Simulation summary

At the HSE06+D3 level, hafnium(IV) sulfide (space group R-3m, no. 166) shows a theoretical minimum direct band gap of 2.832 eV.